| Crystal | Symmetry | System | Method | Result |
|---|---|---|---|---|
| isolated neutral Cl–Cs atom pair | - | lowest electronic state found, positive if the Cs end is positive | scalar-relativistic r²SCAN | dipole moment (2 Å apart) 2.77 D; dipole moment (2.2 Å apart) 4.75 D; dipole moment (2.4 Å apart) 6.48 D |
| 4H-SiC | P63mc | As on Si's site next to a vacancy of C, 4H polytype, charge 0, spin 1/2, on the hexagonal site of Si and the quasi-cubic site of C, about Cs symmetry, nucleus: Si with 4 C at 1.88 to 1.89 Å, 3.05 Å from the atom with the most spin | HSE06 | net spin on the atom (in its Voronoi cell) 0.017 electrons; net s spin on the atom (in its PAW sphere) 0.003 electrons; net p spin on the atom (in its PAW sphere) 0.007 electrons; net d spin on the atom (in its PAW sphere) 0.002 electrons |